We ran LDA on Al1 Ba2 Ga3 Se8 (Pm) and found that its conduction-band effective mass is 0.41 m_0.
We ran PBEsol on a (010)-cut slab of Cu5 Ge1 Pd6 (approximately 13 Å thick, indexed in the ordered unit cell, with Ni on the outermost Cu sites) and found that its density of states N(E) averaged over approximately E$_F$ ± 0.2 eV is 0.817 states/eV per atom, its spin polarization near E$_F$ is -56.83 % and its maximum local spin moment is 0.660 Bohr magnetons.
We ran PBEsol on La5Cu2Bi (I4/mcm) and found that its density of states N(E) averaged over approximately E$_F$ ± 0.4 eV is 1.276 states/eV per atom.
We ran r²SCAN on a Cd2 Th1(10-11) slab (P6/mmm) (13.3 Å thin film) and found that its average distance from each atom to its closest neighbor is 3.057 Å, its vertical distance between the film's topmost and bottommost nuclei is 11.40 Å and its minimum atomic pair distance r$_{min}$ is 2.922 Å.
We ran LDA on a neutral Se vacancy (site 1 of 2) in La5PSe4 (I4/mmm) (30-atom cell) and found that its density of states N(E) averaged over approximately E$_F$ ± 0.4 eV is 0.520 states/eV per atom.
We ran PBEsol on B substituting for Ge in Cu2GeS3 (Imm2) (1 in 5) and found that its density of states N(E) averaged over approximately E$_F$ ± 0.4 eV is 0.230 states/eV per atom.
When a Co1 Ga2(0 0 1) slab (Cmcm) (12.1 Å thin film) is calculated with r²SCAN, the average distance from each atom to its closest neighbor is 2.391 Å, the vertical distance between the film's topmost and bottommost nuclei is 10.18 Å and the minimum atomic pair distance r$_{min}$ is 2.300 Å.
When the neutral Cl$_{\mathrm{Se}}$ defect (site 3 of 3) in Cl6 I1 Se6 W1 (P-1) (supercell size: 28 atoms, reference: pure elements) is calculated with r2SCAN+D3(BJ), the defect formation energy is -0.3 eV.
We ran HSE06 on Sn substituting for In in MnAu5In (P4/mmm) (1 in 4) and found that its density of states N(E) averaged over approximately E$_F$ ± 0.4 eV is 0.295 states/eV per atom, its spin polarization near E$_F$ is -10.07 %, its net spin magnetic moment per cell is 19.22 Bohr magnetons and its maximum local spin moment is 4.623 Bohr magnetons.
We ran LDA on an Al4 Ir1 Ni2 Pt1(1 0 0) slab (I4mm) (10.1 Å thin film) (remark: doubtful: it includes the strain energy of another functional's geometry) and found that its surface energy σ is 1.8 J/m^2.
When the (11-20) surface of TiS (P63/mmc) (14.4 Å film) is calculated with PBEsol, the work function is 3.7 eV.
We ran HSE06+D3 on Bi2 Sb4 Se1 Te8 (Cm) and found that its computed VBM–CBM gap is 0.6 eV.
We ran PBEsol on the neutral V$_{\mathrm{Sr}}$ defect in Na1 O6 Ru2 Sr1 (Pmc2$_1$) (40-atom simulation cell) (remark: doubtful) and found that its density of states N(E) averaged over approximately E$_F$ ± 0.4 eV is 0.708 states/eV per atom, its spin polarization near E$_F$ is 15.33 % and its net spin magnetic moment per cell is 8.328 Bohr magnetons.
When the neutral V$_{\mathrm{Se}}$ defect in Ag2 Hg1 Se2 (C2/m) (supercell size: 35 atoms, reference: pure elements) is calculated with PBEsol, the defect formation energy is 1.3 eV.
When the (010) surface of Ga2BP3 (Cm) (10.9 Å film) is calculated with r2SCAN+SOC (remark: doubtful: it includes the strain energy of another functional's geometry), the surface energy σ is 0.9 J/m^2.
When an Ir1 Mg1 Ru1 Sn1(1 1 0) slab (F-43m) (4.4 Å thin film) is calculated with r²SCAN, the work function is 3.8 eV.